## K2MnF5 [P-1]
PBEsol results
remark: the magnetic order is undecided
magnetic moment per atom: 0.50 μB per atom

## Ni2NbO3F3 [Pmn21]
r²SCAN+U results
magnetic moment per atom: 0.00 μB per atom

## KYTe2 [R-3m, #166]
PBE results
magnetic moment per atom: 0.00 μB per atom

## Li4RhF7 [F-43m]
r2SCAN results
magnetic moment per atom: 0.00 μB per atom

## FrCs2AgAt4 [Cm, #8]
r2SCAN results
magnetic moment per atom: 0.00 μB per atom

## Y4Co2Cu3 [P2/m, #10]
r2SCAN results
magnetic moment per atom: 0.00 μB per atom

## half-Heusler MgPdSb [F-43m, #216]
r2SCAN results
magnetic moment per atom: 0.00 μB per atom

## Na2In2SiS6 [I-42d, #122]
r²SCAN+rVV10 results
magnetic moment per atom: 0.00 μB per atom

## Sc2Pt2SnTe [I-42d, #122]
PBE results
magnetic moment per atom: 0.00 μB per atom

## Ba2MoO4 [Immm]
r²SCAN+U results
magnetic moment per atom: 0.00 μB per atom

## Co3MnO4 [Pmn21, #31]
r²SCAN+U results
magnetic moment per atom: 0.50 μB per atom

## CaCr2O4 [P2/c]
r²SCAN+U results
magnetic moment per atom: 0.00 μB per atom

## SrRuOF4 [C2/c, #15]
r2SCAN results
magnetic moment per atom: 0.00 μB per atom

## Cs2SiAs2 [Ibam, #72]
r2SCAN results
magnetic moment per atom: 0.00 μB per atom

## Al2BAs3 [Cc, #9]
HSEsol results
magnetic moment per atom: 0.00 μB per atom

## (C7H13N)(CBr4) [R3m, #160]
r²SCAN+D4 results
magnetic moment per atom: 0.00 μB per atom

## Ta3Ni4Rh2Ga3 [I4/mmm, #139]
r2SCAN results
magnetic moment per atom: 0.00 μB per atom

## CaLuAlO4 [P4/nmm, #129]
r2SCAN results
magnetic moment per atom: 0.00 μB per atom

## α-UOF4
r2SCAN results
magnetic moment per atom: 0.00 μB per atom

## MgUF6 [R-3, #148]
r²SCAN+rVV10 results
magnetic moment per atom: 0.25 μB per atom

## MgNbO3 [P-1]
r2SCAN results
magnetic moment per atom: 0.00 μB per atom

## KSrBi [P4/nmm]
PBE results
magnetic moment per atom: 0.00 μB per atom

## ZrTlGeTe [P4/nmm]
r2SCAN results
magnetic moment per atom: 0.00 μB per atom

## MnAlSi [P4/nmm, #129]
r2SCAN results
magnetic moment per atom: 0.71 μB per atom